| compound | symmetry | case | method | spacing of the Si-Si neighbours stretched most by the load at 0% strain in tension [Å] | spacing of the Si-Si neighbours stretched most by the load at 1% strain in tension [Å] | spacing of the Si-Si neighbours stretched most by the load at 2.5% strain in tension [Å] | spacing of the Si-Si neighbours stretched most by the load at 5% strain in tension [Å] | spacing of the Si-Si neighbours stretched most by the load at 7.5% strain in tension [Å] | spacing of the Si-Si neighbours stretched most by the load at 10% strain in tension [Å] |
|---|---|---|---|---|---|---|---|---|---|
| silicon | Fd$\bar{3}$m, no. 227 | ordered alloy with Zn on 1 of 16 Si sites, neutral Si15Zn cell of symmetry F-43m, in tension along [111], other stresses relaxed | r2SCAN | 2.362 | 2.376 | 2.396 | 2.433 | 2.479 | 2.534 |